1. TiAu₃NaTe₄ (P4̄3m, #215): DFT-r2SCAN cell volume per atom 30 A^3/atom
2. AlGa₃BP₅ (Imm2, #44): DFT (LDA) cell volume per atom 18 A^3/atom